Simulation summary

Hf8C3N2 in C2/m, #12 / r2SCAN meta-GGA / bulk modulus 183 GPa
AuLa4 in I4/mmm, #139 / r2SCAN meta-GGA / permittivity at 633 nm (ε1) -6.0 / permittivity at 633 nm (ε2) 22
FeMoP in Pnma, #62 / r2SCAN meta-GGA / plasma frequency 1.45 eV / rms Fermi velocity 1.66 ×10⁵ m/s / resistivity times mean free path 43.3 ×10⁻¹⁶ Ω m² / lowest plasma frequency 1.35 eV / highest plasma frequency 1.56 eV / resistivity times mean free path along best axis 40.3 ×10⁻¹⁶ Ω m²
YRbGeSe3 in P2_1/m, #11 / r2SCAN+rVV10 / electron mass (along b) 0.15 m_e / electron mass (at 4° from a) 1.6 m_e / electron mass (at 4° from the normal to the ab plane) 21 m_e